First-principles data

At the r²SCAN level, a (011) slab of ScTi₅N₄ in Pmmm, orthorhombic shows an E_surf of 2.38 J m-2.
According to r²SCAN, a (10-10) slab of BaIr₂P₂ in P3₂21, trigonal (remark: may be polar) has an E_surf of 1.08 J m-2.
At the r²SCAN level, a (10-1) slab of Ta₅WCrC₅ in Cm, monoclinic shows an E_surf of 2.22 J m-2.
At the r²SCAN level, a (110) slab of NiRh₃ in Pm-3m, cubic shows an E_surf of 2.43 J m-2.
According to r2SCAN+rVV10, a (10-2) slab of TlGaI₄ in P2₁/c, monoclinic has an E_surf of 0.19 J m-2.
According to r²SCAN, a (010) slab of Mg₉Al₂P₈ in Cc, monoclinic has an E_surf of 1.19 J m-2.
At the r²SCAN level, the (001) surface of Ca2LaYGa2O8 in Pmc21 (remark: may be polar) shows an E_surf of 2.37 J m-2.
According to r²SCAN, a (112) slab of La₂O₃ in P-4m2, tetragonal has an E_surf of 0.18 J m-2.
At the r²SCAN level, a (10-10) slab of BiAlTeO₆ in P312, trigonal shows an E_surf of 1.06 J m-2.
At the r2SCAN+rVV10 level, a (21-30) slab of CaTe in P6₃/mmc, hexagonal shows an E_surf of 0.42 J m-2.
According to GGA-PBEsol, a (112) slab of TaNiP in Pnma, orthorhombic (ISPIN = 1) has an E_surf of 1.95 J m-2.
According to r2SCAN+rVV10, a (001) slab of Sr₂SbS₂ in P4/nmm, tetragonal (remark: perhaps lowered by a distortion) has an E_surf of 0.18 J m-2.
At the r2SCAN+rVV10 level, a (102) slab of CoTe₃ in P2₁/c, monoclinic (ISPIN = 1) shows an E_surf of 0.48 J m-2.
According to r²SCAN, a (001) slab of ZrGa₂ in I4₁/amd, tetragonal has an E_surf of 1.24 J m-2.
At the r²SCAN level, the (10-14) surface of Cs2TiW3O12 in R3m shows an E_surf of 0.68 J m-2.
At the r²SCAN level, a (11-1) slab of YSc₂Ge₆SbTe₁₂ in C2/m, monoclinic shows an E_surf of 0.29 J m-2.
According to r²SCAN, a (10-1) slab of BiBeO(PO₄) in P2₁/c, monoclinic has an E_surf of 0.49 J m-2.
According to r²SCAN, a (111) slab of MnCo₁₀B₃ in Fm-3m, cubic has an E_surf of 2.35 J m-2.
According to r²SCAN, a (221) slab of OsSeS in P2₁3, cubic has an E_surf of 1.56 J m-2.
According to r²SCAN, a (100) slab of BaSi₂O₅ in P2₁/c, monoclinic has an E_surf of 0.60 J m-2.
According to r²SCAN, a (40-41) slab of Sc₁₅HfO₂₄ in R-3, rhombohedral has an E_surf of 1.06 J m-2.
At the r²SCAN level, the (021) surface of NaSr3SiS3 in Pban shows an E_surf of 0.49 J m-2.
According to r²SCAN, the (10-11) surface of In4GaAs5 in R3m has an E_surf of 0.75 J m-2.
According to GGA-PBEsol, the (10-10) surface of Ti5Si3 in P63/mcm has an E_surf of 2.52 J m-2.